Formula; Space group; Theory; Result
ZnGa2GeO6; R3, No. 146; a calculation of effective masses (r²SCAN on HSE06's structure, without spin-orbit coupling); "smallest principal effective mass of holes 2.73 m_e; hole effective mass in the heaviest direction 4.55 m_e; separation ΔE between the top valence band and the next lower band at the hole band edge 0.12 eV; minimum energy separation to the next conduction band for states near the CBM 3.84 eV; minimum energy spacing between the highest and second-highest valence bands near the band edge 0.00 eV; magnitude of the exchange splitting of the conduction band edge 0.00 eV"
LuBiS2I2; Pmmn, No. 59; r²SCAN+D4; "smallest principal effective mass of holes 0.22 m_e; separation ΔE between the top valence band and the next lower band at the hole band edge 0.25 eV; electron effective mass averaged in the layer plane 0.20 m_e"
CaIn2SnO6; R3; a calculation of effective masses (r²SCAN on HSE06's structure, without spin-orbit coupling); "smallest principal effective mass of holes 2.72 m_e; hole effective mass in the heaviest direction 4.42 m_e; separation ΔE between the top valence band and the next lower band at the hole band edge 0.23 eV; minimum vertical separation between the two lowest conduction bands near the CBM (r2SCAN) 3.95 eV; minimum energy spacing between the highest and second-highest valence bands near the band edge 0.04 eV"
defect chalcopyrite HgAl2Se4; -; a calculation of effective masses (r²SCAN on HSE06's structure, without spin-orbit coupling); "smallest principal effective mass of holes 1.35 m_e; hole effective mass in the heaviest direction 1.82 m_e; separation ΔE between the top valence band and the next lower band at the hole band edge 0.00 eV; minimum energy separation to the next conduction band for states near the CBM 1.63 eV; minimum energy spacing between the highest and second-highest valence bands near the band edge 0.00 eV; larger of mean me* and mean mh* at the r²SCAN level 1.63 m_e"
Cu3Ga7S12; P-4, No. 81; a calculation of effective masses (r²SCAN on HSE06+D3's structure, without spin-orbit coupling); "smallest principal effective mass of holes 0.83 m_e; separation ΔE between the top valence band and the next lower band at the hole band edge 0.01 eV; minimum energy separation to the next conduction band for states near the CBM 0.68 eV; minimum energy spacing between the highest and second-highest valence bands near the band edge 0.01 eV; magnitude of the exchange splitting of the conduction band edge 0.00 eV; energy separation between the VBM and the opposite-spin valence band edge 0.00 eV"
ordered In0.5Ga0.5N; P3m1, No. 156; a calculation of effective masses (r²SCAN on HSE06's structure, without spin-orbit coupling); "smallest principal effective mass of holes 1.12 m_e; hole effective mass in the heaviest direction 2.33 m_e; separation ΔE between the top valence band and the next lower band at the hole band edge 0.00 eV; minimum energy separation to the next conduction band for states near the CBM 3.00 eV; minimum energy spacing between the highest and second-highest valence bands near the band edge 0.00 eV"
RbAuS; Cmcm, No. 63; a calculation of effective masses (r²SCAN on HSE06's structure, without spin-orbit coupling); "smallest principal effective mass of holes 0.53 m_e; hole effective mass in the heaviest direction 5.59 m_e; hole density-of-states effective mass 1.48 m_e; separation ΔE between the top valence band and the next lower band at the hole band edge 1.52 eV; minimum energy spacing between the highest and second-highest valence bands near the band edge 1.37 eV"
lithium zinc antimonide; F-43m, No. 216; a calculation of effective masses (r²SCAN on HSE06's structure, without spin-orbit coupling); "smallest principal effective mass of holes 0.26 m_e; hole effective mass in the heaviest direction 0.26 m_e; separation ΔE between the top valence band and the next lower band at the hole band edge 0.00 eV; minimum energy separation to the next conduction band for states near the CBM 0.17 eV; minimum energy spacing between the highest and second-highest valence bands near the band edge 0.00 eV; larger of mean me* and mean mh* at the r²SCAN level 0.26 m_e"
antimony sulfoiodide; Pnma, No. 62; a calculation of effective masses (r²SCAN on HSE06+D3's structure, without spin-orbit coupling); "smallest principal effective mass of holes 0.52 m_e; hole effective mass in the heaviest direction 1.30 m_e; separation ΔE between the top valence band and the next lower band at the hole band edge 0.30 eV; minimum energy separation to the next conduction band for states near the CBM 0.00 eV; minimum energy spacing between the highest and second-highest valence bands near the band edge 0.00 eV"
SrMgNiH4; P213, No. 198; r²SCAN+rVV10; "smallest principal effective mass of holes 2.24 m_e; hole effective mass in the heaviest direction 2.24 m_e; hole density-of-states effective mass 10.13 m_e; separation ΔE between the top valence band and the next lower band at the hole band edge 0.00 eV; minimum energy spacing between the highest and second-highest valence bands near the band edge 0.00 eV; energy separation between the VBM and the opposite-spin valence band edge 0.00 eV"
HfSnO4; Cmmm; a calculation of effective masses (r²SCAN on HSE06's structure, without spin-orbit coupling); "smallest principal effective mass of holes 1.71 m_e; hole effective mass in the heaviest direction 2.11 m_e; separation ΔE between the top valence band and the next lower band at the hole band edge 0.62 eV; minimum energy separation to the next conduction band for states near the CBM 1.93 eV; minimum energy spacing between the highest and second-highest valence bands near the band edge 0.52 eV"
KBiO2; C2/c; a calculation of effective masses (r²SCAN on HSE06's structure, without spin-orbit coupling); "smallest principal effective mass of holes 0.72 m_e; hole effective mass in the heaviest direction 5.25 m_e; separation ΔE between the top valence band and the next lower band at the hole band edge 0.90 eV; minimum energy separation to the next conduction band for states near the CBM 1.46 eV; minimum energy spacing between the highest and second-highest valence bands near the band edge 0.75 eV"
MgBe2As2; P-3m1; a calculation of effective masses (r²SCAN on HSE06's structure, without spin-orbit coupling); "smallest principal effective mass of holes 0.46 m_e; hole effective mass in the heaviest direction 1.26 m_e; separation ΔE between the top valence band and the next lower band at the hole band edge 0.00 eV; minimum energy separation to the next conduction band for states near the CBM 4.67 eV; minimum energy spacing between the highest and second-highest valence bands near the band edge 0.00 eV"
Al2TeO6; P-31m, No. 162; a calculation of effective masses (r²SCAN on HSE06's structure, without spin-orbit coupling); "smallest principal effective mass of holes 0.65 m_e; hole effective mass in the heaviest direction 8.86 m_e; separation ΔE between the top valence band and the next lower band at the hole band edge 0.60 eV; minimum energy separation to the next conduction band for states near the CBM 5.00 eV; minimum energy spacing between the highest and second-highest valence bands near the band edge 0.34 eV"
Ba2Pb2Al2O7; P-3m1; a calculation of effective masses (r²SCAN on HSE06's structure, without spin-orbit coupling); "smallest principal effective mass of holes 1.98 m_e; hole effective mass in the heaviest direction 4.22 m_e; separation ΔE between the top valence band and the next lower band at the hole band edge 0.31 eV; minimum energy separation to the next conduction band for states near the CBM 1.69 eV; minimum energy spacing between the highest and second-highest valence bands near the band edge 0.15 eV"
Sr2ZnP2; Pmmn, No. 59; a calculation of effective masses (r²SCAN on HSE06's structure, without spin-orbit coupling); "smallest principal effective mass of holes 0.15 m_e; hole effective mass in the heaviest direction 2.78 m_e; separation ΔE between the top valence band and the next lower band at the hole band edge 0.42 eV; minimum energy separation to the next conduction band for states near the CBM 0.67 eV; minimum energy spacing between the highest and second-highest valence bands near the band edge 0.29 eV; larger of mean me* and mean mh* at the r²SCAN level 0.39 m_e"
MgTeO4; P2/c, No. 13; a calculation of effective masses (r²SCAN on HSE06's structure, without spin-orbit coupling); "smallest principal effective mass of holes 2.38 m_e; hole effective mass in the heaviest direction 8.40 m_e; separation ΔE between the top valence band and the next lower band at the hole band edge 0.86 eV; minimum energy separation to the next conduction band for states near the CBM 2.32 eV; minimum energy spacing between the highest and second-highest valence bands near the band edge 0.11 eV"
Cu2ZnGeSe4; I-4; a calculation of effective masses (r²SCAN on HSE06's structure, without spin-orbit coupling); "smallest principal effective mass of holes 0.55 m_e; hole effective mass in the heaviest direction 0.75 m_e; separation ΔE between the top valence band and the next lower band at the hole band edge 0.09 eV; minimum energy separation to the next conduction band for states near the CBM 1.55 eV; minimum energy spacing between the highest and second-highest valence bands near the band edge 0.02 eV; larger of mean me* and mean mh* at the r²SCAN level 0.67 m_e"
SrZnGeO4; I-4; a calculation of effective masses (r²SCAN on HSE06's structure, without spin-orbit coupling); "smallest principal effective mass of holes 5.24 m_e; hole effective mass in the heaviest direction 7.54 m_e; separation ΔE between the top valence band and the next lower band at the hole band edge 0.50 eV; minimum vertical separation between the two lowest conduction bands near the CBM (r2SCAN) 3.00 eV; minimum energy spacing between the highest and second-highest valence bands near the band edge 0.36 eV"
Ba2HfPoO6; R-3, No. 148; a calculation of effective masses (r²SCAN on HSE06's structure, without spin-orbit coupling); "smallest principal effective mass of holes 0.46 m_e; hole effective mass in the heaviest direction 0.55 m_e; separation ΔE between the top valence band and the next lower band at the hole band edge 1.89 eV; minimum energy separation to the next conduction band for states near the CBM 0.18 eV; minimum energy spacing between the highest and second-highest valence bands near the band edge 1.60 eV"
BaLa2Sn3O10; P4/mmm, No. 123; a calculation of effective masses (r²SCAN on HSE06's structure, without spin-orbit coupling); "smallest principal effective mass of holes 3.71 m_e; hole effective mass in the heaviest direction 4.72 m_e; separation ΔE between the top valence band and the next lower band at the hole band edge 0.13 eV; minimum energy separation to the next conduction band for states near the CBM 0.91 eV; minimum energy spacing between the highest and second-highest valence bands near the band edge 0.00 eV"
Na5AlS4; P-42m, No. 111; a calculation of effective masses (r²SCAN on HSE06's structure, without spin-orbit coupling); "smallest principal effective mass of holes 2.49 m_e; hole effective mass in the heaviest direction 4.35 m_e; separation ΔE between the top valence band and the next lower band at the hole band edge 0.49 eV; minimum vertical separation between the two lowest conduction bands near the CBM (r2SCAN) 1.39 eV; minimum energy spacing between the highest and second-highest valence bands near the band edge 0.05 eV; magnitude of the exchange splitting of the conduction band edge 0.00 eV"
Pb2ThO4; P-3m1, No. 164; a calculation of effective masses (r²SCAN on HSE06's structure, without spin-orbit coupling); "smallest principal effective mass of holes 1.93 m_e; hole effective mass in the heaviest direction 5.01 m_e; separation ΔE between the top valence band and the next lower band at the hole band edge 0.39 eV; minimum energy separation to the next conduction band for states near the CBM 0.55 eV; minimum energy spacing between the highest and second-highest valence bands near the band edge 0.00 eV"
Mg3CdO4; Cmmm; a calculation of effective masses (r²SCAN on HSE06's structure, without spin-orbit coupling); "smallest principal effective mass of holes 0.53 m_e; separation ΔE between the top valence band and the next lower band at the hole band edge 1.34 eV; minimum energy separation to the next conduction band for states near the CBM 3.79 eV; minimum energy spacing between the highest and second-highest valence bands near the band edge 0.08 eV"